Ca4NiCo3 [Pmm2] by BEEF-vdW => net magnetic moment 0.3 μB/atom
Sr2InSi [Amm2] by revTPSS => volume 32 Å³/atom